## α-cristobalite SiO2(101) with 4.9 Si-CH3 per nm², F atom (in FXe; bonded to Xe) of reacted XeF2 (split into CH3FXe (with CH3 from the slab, with no bond to the surface) and F (on Si)), coverage 0.61 per nm²
r2SCAN+rVV10 results
remark: other products may be lower
d_F-Xe: 2.17 Å
vertical distance above the highest heavy atom of the adsorbate-free surface: 2.4 Å